| crystal | space group | method | work of adhesion to Ag(111) (r2SCAN+rVV10) [J/m^2] |
|---|---|---|---|
| SrAl2Sb2O7 | R32 | r²SCAN+rVV10 | 0.54 |